First-principles data

DFT-LDA run on (101) Mn2AgAl3 surface (P4/mmm, tetragonal), 10.7 Å film (remark: doubtful: it includes the strain energy of another functional's geometry) finished: surface energy = 2.0 J/m²